Calculated properties

[LDA] Se2Te2VY (No. 187): density of states within about 0.4 eV of the Fermi level = 0.750 states/eV per atom, largest spin moment on one atom = 1.543 μB
[PBE] Ru (Fm-3m): density of states within about 0.4 eV of the Fermi level = 1.118 states/eV per atom, highest zone-centre vibration of the computed cell = 141.2 cm⁻¹
[SCAN] Al4B2N3P3 (No. 156): density of states within about 0.4 eV of the Fermi level = 0.178 states/eV per atom
[WC] Cr2HfN6Zr3 (No. 164), keeping the HfZr3Mo2N6 lattice (remark: doubtful): density of states within about 0.4 eV of the Fermi level = 0.743 states/eV per atom
[AM05] Co2PdRuSi8 (No. 25): density of states within about 0.4 eV of the Fermi level = 0.394 states/eV per atom
[r²SCAN] Cu2GeTe3 (No. 9): density of states within about 0.4 eV of the Fermi level = 0.191 states/eV per atom
[LDA] O9Ru2SnSr3 (No. 123), +2% isotropic strain within the (110) plane: density of states within about 0.4 eV of the Fermi level = 0.423 states/eV per atom, spin polarisation near the Fermi level = -5.52 %, largest spin moment on one atom = 1.286 μB
[PBE] Al3CNi9 (No. 123) (remark: doubtful: the average over energy may be far from the value at the Fermi level itself, and can even change the other way): density of states within about 0.4 eV of the Fermi level = 0.643 states/eV per atom
[PBEsol] CrF12HfZr2 (No. 166): density of states within about 0.4 eV of the Fermi level = 0.554 states/eV per atom, spin polarisation near the Fermi level = -2.72 %, largest spin moment on one atom = 3.952 μB
[r²SCAN] Co3NiSi8 (R-3m), -3% biaxial strain in the (0001) plane: density of states within about 0.4 eV of the Fermi level = 0.241 states/eV per atom
[LDA] Ta2N2PI (Pc): density of states within about 0.4 eV of the Fermi level = 0.372 states/eV per atom
[MS2] MoTe4W (No. 6): density of states within about 0.4 eV of the Fermi level = 0.317 states/eV per atom